DFT results

Within DFT (PBEsol), half-Heusler GeNiZr (F-43m, cubic) is found to have a c44 of 85.48 GPa, an isotropic Poisson ratio (VRH) of 0.262, an isotropic aggregate V_P of 5.972 km/s, a polycrystalline transverse sound velocity of 3.393 km/s and a Θ_D (elastic) of 441.7 K. Within MACE-MPA-0 (machine-learned potential), BCHf2 (R-3m, rhombohedral) is found to have a c44 of 150.6 GPa, an isotropic Poisson ratio (VRH) of 0.252, an isotropic aggregate V_P of 5.620 km/s, a polycrystalline transverse sound velocity of 3.235 km/s and a Θ_D (elastic) of 450.3 K. Within DFT (PBEsol), AlMo3 (P4/mmm, tetragonal) is found to have a c44 of 83.72 GPa, a direction-averaged Drude plasma frequency of 4.835 eV, a Drude plasma frequency for light polarized in the basal plane of 4.291 eV, a Drude ħω_p (c-axis component) of 5.770 eV, a ρ × λ (directional average) of 9.052 10⁻¹⁶ Ω m² and an ab-plane ρ × λ of 11.26 10⁻¹⁶ Ω m². Within DFT (PBEsol), C2NbSi (P3m1, trigonal) is found to have a c44 of 28.72 GPa, an isotropic Poisson ratio (VRH) of 0.353, an isotropic aggregate V_P of 7.699 km/s, a polycrystalline transverse sound velocity of 3.671 km/s and a Θ_D (elastic) of 534.8 K. Within PET-OMAD-S (machine-learned potential), scheelite strontium tungstate (I4_1/a, tetragonal) is found to have a c44 of 29.95 GPa, a maximum phonon frequency at Γ (simulation cell) of 904.9 1/cm, an isotropic Poisson ratio (VRH) of 0.309, an isotropic aggregate V_P of 4.131 km/s, a polycrystalline transverse sound velocity of 2.171 km/s and a Θ_D (elastic) of 296.9 K. zircon-type YAsO4 (I41/amd) was studied in PET-OMAD-S (machine-learned potential), where its c44 equals 60.73 GPa, its maximum phonon frequency at Γ (simulation cell) equals 851.0 1/cm, its isotropic Poisson ratio (VRH) equals 0.313, its isotropic aggregate V_P equals 6.605 km/s, its polycrystalline transverse sound velocity equals 3.444 km/s and its Θ_D (elastic) equals 485.5 K. AsGaPTl (R3m, rhombohedral) was studied in DFT (PBEsol), where its c44 equals 28.80 GPa, its isotropic Poisson ratio (VRH) equals 0.274, its isotropic aggregate V_P equals 4.045 km/s, its polycrystalline transverse sound velocity equals 2.257 km/s and its Θ_D (elastic) equals 256.4 K. Within MACE-MPA-0 (machine-learned potential), CNTiV (P3m1, trigonal) is found to have a c44 of 115.3 GPa, an isotropic Poisson ratio (VRH) of 0.275, an isotropic aggregate V_P of 9.143 km/s, a polycrystalline transverse sound velocity of 5.095 km/s and a Θ_D (elastic) of 805.5 K. TiMoN (I41md) was studied in PET-OMat-S (machine-learned potential), where its c44 equals 70.75 GPa, its isotropic Poisson ratio (VRH) equals 0.336, its isotropic aggregate V_P equals 6.555 km/s, its polycrystalline transverse sound velocity equals 3.262 km/s and its Θ_D (elastic) equals 471.1 K. NaCl (sodium chloride) was studied in DFT (PBEsol), where its c44 equals 11.94 GPa, its isotropic Poisson ratio (VRH) equals 0.254, its isotropic aggregate V_P equals 4.585 km/s, its polycrystalline transverse sound velocity equals 2.633 km/s and its Θ_D (elastic) equals 310.8 K. Experimentally, it has a C44 of 12.8 GPa (halite, single crystal, 298 K), a Poisson's ratio of 0.25 (rock salt), a longitudinal speed of sound of 4.539 km/s (rock salt, 295 K, Hill average of measured single-crystal constants, ultrasonic pulse), a transverse speed of sound of 2.65 km/s (halite) and a Debye temperature of 281 K (298 K, calorimetric, room temperature fit). Within PET-OMat-S (machine-learned potential), MgZn2Se3 (I-4m2) is found to have a c44 of 29.88 GPa, an isotropic Poisson ratio (VRH) of 0.307, an isotropic aggregate V_P of 4.322 km/s, a polycrystalline transverse sound velocity of 2.279 km/s and a Θ_D (elastic) of 260.4 K. Within EAM (force field), PtCu2Al (P-3m1) is found to have a c44 of 18.82 GPa, an isotropic Poisson ratio (VRH) of 0.379, an isotropic aggregate V_P of 3.383 km/s, a polycrystalline transverse sound velocity of 1.495 km/s and a Θ_D (elastic) of 212.5 K. AlLi2Pt (F-43m, cubic) was studied in DFT (PBEsol), where its c44 equals 66.18 GPa, its isotropic Poisson ratio (VRH) equals 0.305, its isotropic aggregate V_P equals 4.487 km/s, its polycrystalline transverse sound velocity equals 2.376 km/s and its Θ_D (elastic) equals 332.4 K.